Q: What does r2SCAN+rVV10 give for the band of the bend of SiH bonded to three Si (4 modes per cell) at the reacting site after the step N-H* + MoO2Cl2 → N-MoO2Cl* + HCl on Si(100)-2×1 saturated with one NH$_2$ and one H per dimer (NH$_2$ groups aligned on one side of the row) (supercell cross-section 1.2 nm²) (remark: the product may have lower forms)?
A: The harmonic wavenumber (intensity-weighted mean) is 614 cm-1 and the harmonic wavenumber with D in place of H is 455 cm-1.

Q: What does r2SCAN meta-GGA give for a Mg dopant on a Si site (MgSi) in beta-silicon nitride (P6$_3$/m, hexagonal) (charge 0, Cs symmetry, local vibrational mode: the highest of 6, mostly of atoms other than the defect's Mg) (remark: a nearby empty level may soften the modes too much; may lie within the host's longitudinal optical band)?
A: The harmonic wavenumber is 1170 cm-1.

Task: estimate the r2SCAN meta-GGA result for C on Si's site next to interstitial H in alpha-quartz SiO2 (P3221) (charge +1, C1 symmetry, local vibrational mode: the 5th highest of 6, a bend or wag of H across its bond to O, in a phonon gap) (remark: its lab check passed, but had no case like this).
Answer: harmonic wavenumber 1017 cm-1